DFT results

Calculations on CuSiSO2 [Pmc21] with HSE06+D3(BJ) (remark: doubtful) yield an atomic volume of 13.8 Å³ per atom.

With RPA@r2SCAN, we obtain for orthorhombic BS [#42] an E_f of -0.59 eV per atom.

Calculations on tetragonal AlInLi2Se4 [#82] with hybrid DFT (HSE06) yield an elastic tensor component C13 of 31.73 GPa, an elastic tensor component C33 of 53.18 GPa, an elastic tensor component C44 of 26.07 GPa, a Poisson's ratio from the Hill-averaged bulk and shear moduli of 0.294, a speed of sound (longitudinal, polycrystalline) of 3.893 km/s and a transverse sound velocity vt of the polycrystalline aggregate of 2.102 km/s.

Calculations on K2NiF4-type Ca2O4Si [#139] (+3% shear strain between [001] and [100]) with DFT-PBEsol yield a lowest zone-center optical phonon frequency (negative if imaginary) of 192.6 cm⁻¹.

Calculations on tetragonal AgIn3Sb2Te2 [#115] (+1% biaxial strain in the (001) plane) with hybrid DFT (HSE06) yield a calculated VBM–CBM gap of 0.41 eV.

Calculations on HfPtCu4 [F-43m] with hybrid DFT (HSE06) yield an electronic density of states near the Fermi level (within about 0.2 eV) of 0.306 states/eV per atom.

With optB88-vdW, we obtain for rhombohedral InS2Y [#166] an atomic volume of 25.7 Å³ per atom.

Calculations on rhombohedral Al4Pt2Ru [#166] (+2% uniaxial strain along [0001], other dimensions held) with v2-sregTM yield a calculated VBM–CBM gap of 0.00 eV.

Calculations on trigonal ordered Cd0.875Hg0.125Se [#156] with DFT (r2SCAN) yield a lowest zone-center optical phonon frequency (negative if imaginary) of 15.33 cm⁻¹, an isotropic average of the lattice thermal conductivity tensor at 300 K of 2.330 W/mK, a κL perpendicular to c at 300 K of 2.619 W/mK, a lattice thermal conductivity parallel to c (300 K) of 1.752 W/mK and a direction-averaged lattice contribution to the thermal conductivity at 300 K with every element isotopically pure of 2.360 W/mK.

Calculations on monoclinic STe2Zn3 [#9] with PET-OMAD-S (machine-learned potential) yield a shear modulus (VRH average) of 26.84 GPa, an E_VRH of 69.39 GPa, an ω_max(Γ) of the simulation cell of 295.6 cm⁻¹, a Poisson's ratio from the Hill-averaged bulk and shear moduli of 0.293, a speed of sound (longitudinal, polycrystalline) of 4.113 km/s and a transverse sound velocity vt of the polycrystalline aggregate of 2.227 km/s.

Calculations on rhombohedral BaLaNO [#160] (+1.5% biaxial strain in the (10-10) plane) with DFT-PBEsol yield an atomic volume of 19.6 Å³ per atom.

With hybrid DFT (HSE06), we obtain for orthorhombic CuPS [#31] an E_f of -0.02 eV per atom.